First-principles data

[DFT-PBE] tetragonal TiBaO3 [P4mm, tetragonal], -1.2% uniaxial strain along [001]: mean transverse strain = 0.257 %
[DFT-PBEsol] AlTiO3 [R3c, rhombohedral], +2% uniaxial strain along [1-100]: mean transverse strain = -0.675 %
[DFT-PBEsol] WZr4C5 [R-3m, rhombohedral], -1.2% uniaxial strain along [0001]: mean transverse strain = 0.310 %
[DFT-PBE] ZrBaO2 [R3m, rhombohedral], -3% uniaxial strain along [0001]: mean transverse strain = 0.445 %
[DFT-PBE] TiMo2Si2C5 [R3m], +3% uniaxial strain along [1-100]: mean transverse strain = -0.813 %
[DFT-PBE] tetragonal Ruddlesden-Popper Hf2Sr3O7 [I4/mmm, tetragonal], +2.4% uniaxial strain along [110]: mean transverse strain = -0.633 %
[DFT-PBE] ordered Mg0.5Zn0.5O [P3m1, trigonal], -0.8% uniaxial strain along [11-20]: mean transverse strain = 0.281 %
[rev-vdW-DF2] GeSb2S4 [R3m, rhombohedral], +1.5% uniaxial strain along [11-20]: mean transverse strain = -0.515 %
[DFT-PBE] MgLa4OS6 [P6_3mc, hexagonal], +3% uniaxial strain along [0001]: mean transverse strain = -0.728 %
[DFT-r2SCAN] Nb2CN [P4/nmm, tetragonal], -0.8% uniaxial strain along [001]: mean transverse strain = 0.128 %
[DFT-PBEsol] TiTa3NbC5 [R3m], -1% uniaxial strain along [0001]: mean transverse strain = 0.262 %
[DFT-r2SCAN] Ta3Nb5N8 [P3m1], +1.5% uniaxial strain along [0001]: mean transverse strain = -0.245 %
[DFT-PBEsol] Ta3Nb3Ge2 [R32], -1.5% uniaxial strain along [0001]: mean transverse strain = 0.573 %
[DFT-PBE] ZnMg6O7 [R-3m, rhombohedral], -1.6% uniaxial strain along [0001]: mean transverse strain = 0.288 %
[DFT-PBE] BaSrHf2O6 [P4/mmm], +1% uniaxial strain along [110] (remark: doubtful: the cells may differ in a second way, such as a distortion that only some of them made, so their differences needn't come from the stated change): mean transverse strain = -0.340 %
[DFT-r2SCAN] delta-MoN [P63mc], -1% uniaxial strain along [0001]: mean transverse strain = 0.332 %
[rev-vdW-DF2] WMoS2Te2 [P3m1], -1.6% uniaxial strain along [1-100]: mean transverse strain = 0.322 %
[PBE+D3(BJ)] GaS [R3m, rhombohedral], +3.6% uniaxial strain along [0001]: mean transverse strain = -0.195 %
[rev-vdW-DF2] Pb3Si3C4Ge2 [P3m1, trigonal], -2% uniaxial strain along [1-100]: mean transverse strain = 0.436 %
[DFT-PBE] L10 NiFe [P4/mmm], +0.75% uniaxial strain along [001]: mean transverse strain = -0.242 %
[DFT-PBEsol] WN2 [P-6m2, hexagonal], +1% uniaxial strain along [1-100]: mean transverse strain = -0.203 %
[DFT-PBE] Cs2HF [R-3m], -1.2% uniaxial strain along [0001]: mean transverse strain = 0.353 %
[DFT-PBE] HfMoN2 [P-6m2], -1% uniaxial strain along [1-100]: mean transverse strain = 0.233 %
[DFT-PBEsol] GaAl3P3As [R3m], +2% uniaxial strain along [0001]: mean transverse strain = -0.402 %